Simulation summary

With r2SCAN+rVV10, we obtain for a shorted capacitor of polar (Pca21) Hf0.5Zr0.5O2 (001) between RuAl(110) electrodes (8 cation planes thick, ordered alloy, CsCl-type RuAl strained to fit the film, abrupt single-domain model, polarization counted from cubic fluorite, with 1 O added for each outermost cation at its top interface, polarized toward the top interface, at the interface that the polarization points away from) (remark: not checked against measurements) an areal density of contacts between zirconium in the film and aluminum in the electrode of 2.5 per nm², a minimum d(Zr–Al) across the interface (film Zr, electrode Al) of 2.95 Å, an average Zr(film)–Al(electrode) contact distance of 2.97 Å, an areal density of contacts between hafnium in the film and aluminum in the electrode of 5.0 per nm², a minimum d(Hf–Al) across the interface (film Hf, electrode Al) of 3.09 Å and an average Hf(film)–Al(electrode) contact distance of 3.24 Å.